Task: estimate the vdW-DF-cx result for tetragonal SnSrP [P4/nmm, no. 129] (remark: doubtful: it includes the strain energy of another functional's geometry).
Answer: E_form -0.9 eV atom⁻¹

Q: What does DFT-PBEsol give for tetragonal InAgAuSn [I-4m2, no. 119]?
A: The E_form is 0.0 eV atom⁻¹.

Task: estimate the BLYP+D3 result for rhombohedral Ga4CdSb4S [R3m, no. 160] (remark: doubtful: it includes the strain energy of another functional's geometry).
Answer: E_form -0.4 eV atom⁻¹

Task: estimate the DFT-HSE06 result for ZrNbTa2Ge2 [P4mm].
Answer: E_form -0.6 eV atom⁻¹

Q: What does DFT-HSE06 give for monoclinic Pt2SnNbSe8 [P2/m, no. 10] (remark: doubtful: it includes the strain energy of another functional's geometry)?
A: The E_form is -0.5 eV atom⁻¹.

Q: What does DFT-PBEsol give for triclinic CdZnMgSe2Te [P1, no. 1]?
A: The E_form is -0.7 eV atom⁻¹.

Task: estimate the DFT-HSE06 result for orthorhombic CaLi2Cl2Br2 [Cmmm, no. 65].
Answer: E_form -2.0 eV atom⁻¹

Task: estimate the DFT-PBEsol result for cubic RhCa2 [Fm-3m, no. 225].
Answer: E_form -0.2 eV atom⁻¹

Q: What does DFT-HSE06 give for B2Al2PAs3 [Cm]?
A: The E_form is -0.2 eV atom⁻¹.

Q: What does rMS-RPBEl give for rhombohedral CdK4N2 [R-3m, no. 166] (remark: doubtful: it includes the strain energy of another functional's geometry)?
A: The E_form is 0.5 eV atom⁻¹.

Q: What does DFT-PBEsol give for orthorhombic Ti3Sb [Cmcm, no. 63]?
A: The E_form is -0.4 eV atom⁻¹.

Q: What does DFT-r2SCAN give for BeZn4S5 [I-4m2]?
A: The E_form is -1.0 eV atom⁻¹.